Compound; Space group; System; Theory; Remark; Result
reaction cyclo[C(CCH)CCHCHCH]* → cyclo[C(C)CCHCHCH]* + CH* on Ni/Si-terminated NiSi(111); -; -; r²SCAN+rVV10//rev-vdW-DF2; "the same calculation in rev-vdW-DF2 missed its lab check; a much lower path may exist"; energy barrier for the surface reaction from the adsorbed initial state 2.15 eV
Hf(OtBu)4 adsorbed on bare Mo(110); -; 0.65 intact molecules per nm²; r²SCAN+rVV10; this method missed its lab check; adsorption energy E_ads (negative = exothermic) -3.23 eV
gas-phase reaction Ti(NMe2)3(OMe) → TiH(NMe2)3 + HCHO; -; -; CCSD(T)//PBE0-D3(BJ); "not checked against measurements; the saddle lies below the separated products"; enthalpy of activation, ΔH‡, at T = 298 K for one step 242.8 kJ/mol
B-doped 4H-SiC (P6₃mc, 3.0×10²¹ cm⁻³, 6.25% of C sites substituted); -; neutral dopants periodically arranged on quasi-cubic sites (4 Si neighbors, symmetry 3m), undoped lattice constants from r2SCAN, SOC omitted; TASK on r²SCAN geometries; not checked against measurements; computed forbidden energy gap of the dopant-free host 2.955 eV
hydroxylated monoclinic ZrO2(-111) facet bearing 4.5 bridging OH groups per square nanometer; -; "H2O adsorbed on a full inhibitor layer of butanal (bound by butanal + H* → C4H9O*; 3.0 per nm²), 1.33 nm² periodic slab, gas held at 10 Pa"; transition-state theory on r²SCAN+rVV10; this method missed its lab check on layers' densities and losses; common logarithm of the fraction of sites occupied by the intact molecule at equilibrium at 250 °C, disregarding reactions -0.5
(2×1)-reconstructed Ge(100) surface with each dimer atom capped by a single H; -; etch step (*Ge)2(*GeH)GeH + HBr(g) → (*Ge)2GeHBr + *GeH2 (HBr breaking the Ge-Ge dimer bond), periodic slab with a lateral area of 1.28 nm²; transition-state theory on HSE06-D3(BJ)//r²SCAN+rVV10; "r2SCAN+rVV10 missed its lab check on barriers; a lower path may exist"; "log10 of the reaction rate per free site in s⁻¹ from the gas phase at 1 Torr and 25 °C -14.0; log10 of the reaction rate per free site in s⁻¹ from the gas phase at 1 Torr and 250 °C -6.7; log10 of the reaction rate per free site in s⁻¹ from the gas phase at 1 Torr and 600 °C -2.6; log base 10 of the per-second reaction rate constant of the adsorbed species at 25 °C -8.1; log base 10 of the per-second reaction rate constant of the adsorbed species at 250 °C 0.6"
diamond cubic Si; Fd-3m; interstitial N next to interstitial N, charge 0, C2h symmetry, local vibrational mode: the 3rd highest of 8, shared by the defect's N and N; r²SCAN; -; harmonic wavenumber shift Δν for double ¹⁵N-for-¹⁴N substitution of the defect's two nitrogen atoms -17.7 cm^-1
gas-phase reaction e + LaO(OH) → OH⁺ + LaO + 2e; -; -; ωB97M-V//ωB97X-D3(BJ); not checked against measurements; minimum energy thermochemically required for the reaction at 0 K 17.77 eV
Mg3Ba2Si4; C2/m; crystal structure from r2SCAN, cell edges b, a, c in order of increasing length; LAK + Boltzmann transport with a constant mean free path; the same calculation in r2SCAN missed its lab check; "effective carrier density derived from the magnitude of the averaged Hall coefficient at 295 K 0.659 ×10²² cm⁻³; Hall mobility per nm of mean free path at 295 K 0.864 cm²/Vs"
H-terminated Si0.5Ge0.5(100)-(2×1) with one H per dimer atom; -; "etch step (*Si)2SiF2 + HF(g) → (*Si)SiF3 + *SiH (HF breaking the Si-Si back bond; once the site has reacted with 1 HF), initial coordination shell of Si: two F at 1.60 and 1.61 Å, two Si at 2.34 and 2.35 Å, rupture of the 2.35 Å bond, supercell area 1.22 nm²"; r²SCAN+rVV10; "its k-points omit Γ, so the gap may be too wide; one random arrangement of the alloy"; "pre-reaction highest occupied energy level of the slab with respect to vacuum -5.23 eV; vacuum-referenced lowest unoccupied eigenvalue of the slab prior to the step -3.52 eV"
3R-molybdenum disulphide; -; Mg interstitial (Mg_{i}); HSE06; "a lower state may be missing; a further charge may be stable; this method missed its lab check"; "maximum stable charge state, q_max 2 e; minimum stable charge state 0.00 e"
the reaction N2H4* → 2 NH2* on Rh(211); -; -; optB88-vdW//rev-vdW-DF2; the same calculation in rev-vdW-DF2 missed its lab check; "energy barrier for the surface reaction from the adsorbed initial state 0.32 eV; transition-state energy relative to the gas-phase reactant -1.44 eV"
NH3/HfSi(210) (Si termination, lattice parameters b < c < a); -; -; rev-vdW-DF2; this method missed its lab check; E_ads (negative if bound) -1.31 eV
vapor-phase ligand metathesis of MoF6 with BH3 giving MoHF5 and BH2F; -; -; ωB97M-V//ωB97X-D3(BJ); -; "Eckart tunneling coefficient of the highest-lying transition state at 100 °C 1; Eckart tunneling coefficient of the highest-lying transition state at 200 °C 1; Eckart tunneling coefficient of the highest-lying transition state at 300 °C 1; Eckart tunneling coefficient of the highest-lying transition state at 400 °C 1"
perovskite SrTiO3; -; (111) film at -2% biaxial strain, space group P-1, pseudocubic axes a ≤ b ≤ c, single domain at 0 K and fixed strain; PBEsol; "the same calculation in r2SCAN+rVV10 missed its lab check; a very soft mode makes the permittivity uncertain normal to the film; functionals disagree over twofold along one direction; omits the quantum motion that keeps real SrTiO3 non-polar"; "smallest eigenvalue of the static dielectric tensor 295; middle principal value of the diagonalised static permittivity tensor 415; static dielectric constant εs (largest principal component) 960"
S substituting for Si at the (112)[1-10] symmetric tilt grain boundary in C11b MoSi2; -; one solute atom per 0.82 nm²; PBEsol; not checked against measurements; Rice-Wang change in work of separation per solute atom, solute at its most stable site on either fracture surface (negative if embrittling) -1.72 eV
wz-AlN:Be,Hf with 25% Be and 25% Hf as percentages of all cation sites; -; unstressed single-domain crystal, disorder represented by a single Al24Be12Hf12N48 quasirandom cell; r²SCAN; not checked against measurements; "C11 257 GPa; C12 122 GPa; C13 118 GPa; C33 239 GPa; C44 105 GPa"
first transition state along the H3PO4-mediated Si–O hydrolysis pathway of an aqueous Si(OH)F2-OSi(OH)3 cluster representing SiO2; -; "3 further explicit waters, etchant at 1 mol/L, associative path; at this point: Si-O forms"; B3LYP-D4/C-PCM; -; "Si(central)–O(leaving) bond length 1.616 Å; absolute value of the imaginary frequency 172 cm^-1; Si···O distance for the bond being formed 2.231 Å; angle between the forming bond and the leaving-group bond 85 degrees"
TiN(111) ending in a complete oxygen layer at the would-be nitrogen sites, with every third O atom bonded to H; -; reaction O-H* + HfCp2Cl2 → O-Hf(C5H5)Cl2* + CpH (HfCp2Cl2 = dichlorobis(cyclopentadienyl)hafnium), 0.93 nm² periodic slab, gas held at 10 Pa; transition-state theory on rev-vdW-DF2//r²SCAN+rVV10; "this method missed its lab check on sticking probabilities; a structure isn't fully relaxed; the path was followed in a higher electronic state; with estimated vibrations"; "log₁₀ of the net reaction rate per surface site (s⁻¹) at 150 °C, side reactions ignored -12.0; log₁₀ of the net reaction rate per surface site (s⁻¹) at 250 °C, side reactions ignored -10.3; log₁₀ of the net reaction rate per surface site (s⁻¹) at 350 °C, side reactions ignored -9.1; log₁₀ of the net reaction rate per surface site (s⁻¹) at 450 °C, side reactions ignored -8.2"
monoclinic hafnia; P21/c; pair made of a H interstitial and a N interstitial (H_{i}–N_{i}), μ_tot(q = +2) = 0 μB, μ_tot(q = +1) = 1 μB, q = +2 in a metastable atomic configuration; r²SCAN; "a lower electronic state was found; one charge is never the lowest (negative U); one vibration describes it poorly; such values missed their lab check"; "Huang–Rhys factor in charge state +2, starting from the geometry of charge state +1 27; effective mode energy in charge state +2, one-dimensional +2/+1 configuration coordinate 54 meV; effective mode energy in charge state +1, one-dimensional +2/+1 configuration coordinate 31 meV"
amorphous mixed oxide of indium, gallium and zinc in the atomic proportions 4:1:1; -; "In atom (bonded to 5 O; 2.98 Å from the defect) at interstitial H (charge +1; as a hydroxyl; nearest metals In at 2.7 Å, Ga at 2.7 Å, In at 2.7 Å, In at 2.8 Å and In at 2.9 Å)"; r²SCAN; "not checked against measurements; a learned potential made the glass; without the cell's charged background, about 0.2 eV higher per unit of positive charge; with the core hole its sign may differ"; "In 1s binding energy shift in the initial-state approximation, relative to the In mean in the pristine film 0.24 eV; initial-state In 1s core-level shift (CLS) from the same atom's binding energy in the pristine structure 0.04 eV"
wurtzite Al0.75Sc0.25N with Mg on 18.8% of the cation sites and compensating vacancies on 6.25% of the N sites; -; stress-free, one quasi-random Al27Sc12Mg9N45 cell; r²SCAN+rVV10; -; "average Bader charge per Al atom 2.49 e; average Bader charge per Mg atom 1.68 e; average Bader charge per Sc atom 1.88 e; average Bader charge per N atom -2.33 e"
Li at an Ti site in a-TiN; -; site average; r²SCAN; a learned potential made the glass; "atoms-in-molecules (AIM) charge on Li 0.88 e; atoms-in-molecules (AIM) volume of Li 3.1 Å3; on-site magnetic moment of Li 0.0 μB; minimum interatomic distance to Li 2.02 Å"
gaseous SnCl⁺; -; singlet, cation of: tin monochloride; ωB97X-D3(BJ); -; Sn–Cl separation 2.247 Å
amorphous Al2O3 surface bearing 7.2 OH groups per nm²; -; "H2O adsorbed on a full inhibitor layer of acetic acid (bound by AcOH + OH* → C2H3O2* + H2O; 5.4 per nm²), 1.11 nm² periodic slab, gas held at 10 Pa"; transition-state theory on rev-vdW-DF2//r²SCAN+rVV10; "r2SCAN+rVV10 missed its lab check on layers' densities and losses; one patch of a glass that a learned potential made; the slab has a lower form"; common logarithm of the fraction of sites occupied by the intact molecule at equilibrium at 250 °C, disregarding reactions -4.7
CF3 on a distorted clean cubic TaN(100) surface; -; coverage 0.65 per nm², reacted: split into CF2 (on Ta) and F (on Ta), 1 C-F bond opened; vdW-DF2; "the same calculation in r2SCAN+rVV10 missed its lab check; the thin slab distorts; the surface is metastable, as it has a lower form; other products may be lower"; energy of reactive adsorption from the gas phase, negative for exothermic adsorption -4.45 eV
parallel bilayer of GaS on H-MoTe2 sliding from AbA BccB to AbA CaaC stacking; -; stacking listed bottom to top, anions in uppercase, layers strained to a common in-plane lattice constant; optB86b-vdW; "not checked against measurements; sensitive to the choice of valence shells"; "interlayer binding energy (in AbA BccB stacking) 21.66 meV/Å²; sliding barrier (out of AbA BccB stacking) 21.61 meV per unit cell; sliding barrier per area (out of AbA BccB stacking) 1.975 meV/Å²; sliding barrier (out of AbA CaaC stacking) 9.33 meV per unit cell; peak interlayer shear stress (out of AbA BccB stacking) 443 MPa"
bare W(110) slab; -; "MoF6 adsorbed on a full inhibitor layer of acetic acid (bound by AcOH → C2H3O2* + ½ H2; 7.4 per nm²), less one molecule per cell,, lateral cell area: 1.48 nm²"; transition-state theory on optB88-vdW//r²SCAN+rVV10; "not checked against measurements; each molecule is taken to wait as the bound ion; the adsorbed precursor is ionized, so this holds only at about one per cell; with estimated vibrations"; "molecular desorption activation energy from the local Arrhenius slope at 400 °C 1.66 eV; log10(k_des/s⁻¹) for molecular desorption at 250 °C -0.7; log10(k_des/s⁻¹) for molecular desorption at 400 °C 2.9; log10(k_des/s⁻¹) for molecular desorption at 550 °C 5.1"
organosilicate glass (SiCOH) with one methyl group to three Si (modelled as Si30C10O55H30); -; one CO2 molecule, at one cell's bottleneck, in a ring of 11 Si and 11 O atoms, centred 1.64 Å from the nearest atom of the undisturbed glass, closest contact O to H 2.38 Å, at the transition state; r²SCAN+rVV10; the glass is a bond-switching model; "maximum guest harmonic frequency in the frozen-host approximation 2410 cm^-1; guest harm. vib. freq. (2nd highest, glass fixed) 1350 cm^-1; 3rd highest guest harmonic frequency in the frozen-host approximation 640 cm^-1; guest harm. vib. freq. (4th highest, glass fixed) 630 cm^-1; guest harm. vib. freq. (5th highest, glass fixed) 190 cm^-1; guest harm. vib. freq. (6th highest, glass fixed) 160 cm^-1"
the reaction AlHBr* → AlBr* + H* on Al-terminated γ-TiAl(110); -; -; RPBE//rev-vdW-DF2; this method puts whole depositions too far uphill; ΔrE for separately adsorbed species -0.42 eV
the fcc Ir(111) / 2 atomic planes of bcc Ta(110) / fcc Ir(111) junction; -; listed from the bottom up, matched at 6:5:6 surface cells, strained by up to 0.9%, each crystal's close-packed rows turned from the last one's by 19° then 19°, the two leads twinned; LAK + Landauer transport; "the same calculation in r2SCAN missed its lab check on sharp joins of pure metals; an idealized interface"; "ASR (area-specific resistance) 1.50 fΩ m²; ⟨R⟩, average electron reflection probability 73.6 %; area-normalized Landauer conductance 0.4909 ×10¹⁵ S/m²"
C; Fd-3m; slip by 1/2[1-10] on (111), in the shuffle set, with 2×10²⁰ free holes per cm³; HSE06 on r²SCAN geometries; not checked against measurements; unstable SFE with out-of-plane relaxation only 10009 mJ/m²